First-principles data

At the r²SCAN level, Br4K2Sr in I-42d, tetragonal shows a magnetization M of 0.00 μB per atom.
At the r2SCAN+rVV10 level, HgTi(AsO4)2 in C2/m shows a magnetization M of 0.00 μB per atom.
At the r²SCAN level, IrSbSm in Pnma, orthorhombic (remark: 4f moments left out) shows a magnetization M of 0.00 μB per atom.
According to r²SCAN, La3N4Th in Pm-3m, cubic has a magnetization M of 0.00 μB per atom.
At the PBEsol level, Bi3Er3Ni2 in Imm2, orthorhombic (remark: 4f moments left out) shows a magnetization M of 0.00 μB per atom.
According to vdW-DF3-opt2, Ac2BiI2 in P-3m1, trigonal has a magnetization M of 0.00 μB per atom.
At the r²SCAN level, KO2Pr in R-3m, rhombohedral (remark: 4f moments left out) shows a magnetization M of 0.00 μB per atom.
At the r²SCAN level, BiF7Pb2 in Cm, monoclinic shows a magnetization M of 0.00 μB per atom.
At the r²SCAN level, CRe2SiY in Cmcm, orthorhombic shows a magnetization M of 0.00 μB per atom.
According to r2SCAN+rVV10, Cu3O2Tl in P-3m1, trigonal has a magnetization M of 0.00 μB per atom.
According to r2SCAN+rVV10, Hf3KPd5 in P4/nmm, tetragonal has a magnetization M of 0.00 μB per atom.
At the r²SCAN level, Ir3Si in I4/mcm, tetragonal shows a magnetization M of 0.00 μB per atom.
At the r²SCAN level, CaIrPdSi2 in I-4m2, tetragonal shows a magnetization M of 0.00 μB per atom.
According to r²SCAN, lead uranate in R-3m, rhombohedral has a magnetization M of 0.00 μB per atom.
At the r²SCAN level, Rh2UZn2 in I4/mmm, tetragonal (remark: the magnetic order is undecided) shows a magnetization M of 0.00 μB per atom.
According to r²SCAN, AcCaSi2 in Pmmn, orthorhombic (remark: the magnetic order is undecided) has a magnetization M of 0.14 μB per atom.